(100) TaWO4 surface in Cmmm, 10.5 Å film by DFT (PBEsol) -> WF 4.30 eV
Be4NiSi in F-43m, Zn substituting for Be, 1 in 16 by RPBE (remark: doubtful: it includes the strain energy of another functional's geometry) -> substitution energy 1.16 eV
HfTaSe4 in P2/m by PBE+D3(BJ) -> mean spacing of neighbouring layers 6.076 Å
Pb3Sn2S5 in C2/m by HSE06 hybrid DFT -> calculated band gap 0.46 eV
InGaAlN3 in P3m1 by DFT (PBEsol) -> a-axis length 3.260 Å, c 8.065 Å
Bi2Te2Se in R-3m, nanosheet, 2 layers by DFT-LDA -> cleaving energy 0.36 J/m^2
beta-Si3N4 in P63/m, (0001) surface, 4.4 Å film by PBE+D3 -> VBM depth below vacuum 5.82 eV
WN in P63mc, (10-10) surface, 5.0 Å film by r2SCAN meta-GGA -> surface energy σ 1.13 J/m^2
(100) polar orthorhombic ZrO2 surface, 10.5 Å film by DFT (PBE) -> electron affinity 3.72 eV; vs observed: ZrO2 (phase not stated): electron affinity = 2.4 eV
CrAsBr in P3m1 by rev-vdW-DF2 -> avg. Fermi velocity vF 1.916 10⁵ m/s, largest local spin magnetic moment μ_spin 2.450 μ_B
(10-10) HfZr2N3 surface in P-3m1, 5.6 Å film by PET-OMAD-S (machine-learned potential) -> surface energy σ 2.84 J/m^2
Hf5Co4Ni in P4/mmm by DFT-LDA -> density of states within about 0.4 eV of the Fermi energy 0.995 states/eV per atom